First-principles data

Compound  Symmetry  Method  Remark  Energy of mixing ΔE_mix (reference states: Cu8Ge and Ag8Ge, both in space group I4/mmm) [meV/atom]
Cu6Ag2Ge  Imm2  optB88-vdW  doubtful: it includes the strain energy of another functional's geometry  60.62